First-principles data

crystal & symmetry & system & functional & remark & result \\
\hline
non-crystalline InGaZnO$_{4}$ & - & one H2O molecule, at one cell's lowest site, centred 2.01 Å from the nearest atom of the undisturbed glass, closest contact H to O 1.46 Å, at rest & r2SCAN+rVV10 & a learned potential made the glass; for the intact gas, which may also react with the glass & guest harm. vib. freq. (highest, glass fixed) 2920 cm-1; harmonic vibrational frequency of the guest's 2nd highest mode with the glass atoms frozen 2630 cm-1; harmonic vibrational frequency of the guest's 3rd highest mode with the glass atoms frozen 1500 cm-1; harmonic wavenumber ν̃ of the 4th highest guest mode in a rigid glass matrix 1130 cm-1; harmonic wavenumber ν̃ of the 5th highest guest mode in a rigid glass matrix 980 cm-1; harmonic wavenumber ν̃ of the 6th highest guest mode in a rigid glass matrix 890 cm-1 \\
In substituting for Se in free-standing monolayer 2H-WSe$_{2}$ & - & - & dielectric-dependent range-separated hybrid r2SCAN & such values missed their lab check & (0/+1) CTL above the VBM 0.88 eV; (0/+1) CTL below the CBM 1.70 eV; vacuum-aligned ε(+1/0) -4.89 eV; (-1/0) CTL above the VBM 1.86 eV; (-1/0) CTL below the CBM 0.72 eV; vacuum-aligned ε(0/-1) -3.91 eV \\
amorphous SiO$_{2}$ with F (rearranged, 4.1 O replaced per nm², 2 F added per O removed) & - & reaction O(surface) + 2 HF(g) → 2 F(surface) + H2O(g), 1.45 nm² cell & rev-vdW-DF2//r2SCAN+rVV10 & not checked against measurements; a rebuilt layer, which a real surface needn't reach; one patch of a glass that a learned potential made & average ΔE of reaction over the coverage range from zero to the present coverage -0.90 eV; average reaction energy from 2.8 per nm² to this coverage -0.73 eV \\
slab of Si$_{0.5}$Ge$_{0.5}$(100) with OH and H bonded to the Si and Ge atoms of each dimer, respectively, on alternating sides of the row & - & etch step (*Ge)2(*GeH)Si(OH) + HF(g) → (*Ge)2(*GeH)SiF + H2O(g) (HF replacing OH), at the Si that starts bonded to O at 1.66, Ge at 2.39, Ge at 2.39 and Ge at 2.46 Å, whose 1.66 Å bond breaks, 1.22 nm² cell & transition-state theory on rev-vdW-DF2//r2SCAN+rVV10 & r2SCAN+rVV10 missed its lab check on barriers; one random arrangement of the alloy & log10 of the rate of passage through the TS in s⁻¹ per free site from the gas-phase reactant at 1 Torr and 250 °C -1.8; log10 of the rate of passage through the TS in s⁻¹ per free site from the gas-phase reactant at 1 Torr and 600 °C -0.2; log10 of the rate constant in s⁻¹ for passage from the adsorbed state through the TS at 25 °C -5.0; log10 of the rate constant in s⁻¹ for passage from the adsorbed state through the TS at 250 °C 2.4; log10 of the rate constant in s⁻¹ for passage from the adsorbed state through the TS at 600 °C 6.3 \\
hexagonal Ru (elemental ruthenium) & No. 194 & in hydrostatic tension & DFT-PBEsol & past the first instability in r2SCAN & hydrostatic stress σ$_{h}$ (tension positive) at 10% average linear strain 48.8 GPa; hydrostatic stress σ$_{h}$ (tension positive) at 12% average linear strain 50.6 GPa; hydrostatic stress σ$_{h}$ (tension positive) at 14% average linear strain 50.9 GPa; hydrostatic stress σ$_{h}$ (tension positive) at 16% average linear strain 50.3 GPa; hydrostatic stress σ$_{h}$ (tension positive) at 18% average linear strain 49.0 GPa \\
amorphous HfO2 with 6.7 OH per nm² & - & reaction O-H* + PH3 → O-PH2* + H2, 1.19 nm² cell & r2SCAN+rVV10 & one patch of a glass that a learned potential made & Bader net atomic charge of the reacting O at the saddle point -1.37 e; Bader net atomic charge of the reacting P at the saddle point 1.69 e \\
(2×1) Si(100) with Cl on every dimer atom, one each & - & etch step (*Ge)2SiCl2 + Cl2(g) → (*Ge)SiCl3 + *GeCl (Cl2 breaking the Si-Ge back bond; once the site has reacted with 1 Cl2; Ge in place of three of the site's Si neighbours), 1.18 nm² cell & ωB97M-V//r2SCAN+rVV10 & not checked against measurements; includes the strain of a crowded layer & adsorption energy of the reactant in the initial state, negative when bound -0.22 eV; reaction energy from the separated reactants to the product -2.60 eV \\
hydroxylated monoclinic ZrO2(-111), with 4.5 bridging OH per nm² & - & reaction [C6H5N]H* + HfCl4 → [C6H5N]HfCl3* + HCl at a full inhibitor layer of aniline (bound by aniline + OH* → C6H6N* + H2O; 2.3 per nm²), 1.33 nm² cell, gas at 10 Pa & transition-state theory on ωB97M-V//r2SCAN+rVV10 & not checked against measurements; a higher saddle may lie on the way; from a constrained structure, not a true saddle; the true top may be higher; with estimated vibrations & log₁₀ of the net reaction rate per surface site (s⁻¹) at 150 °C, side reactions ignored -4.4; log₁₀ of the net reaction rate per surface site (s⁻¹) at 250 °C, side reactions ignored -1.1; log₁₀ of the net reaction rate per surface site (s⁻¹) at 350 °C, side reactions ignored 1.2 \\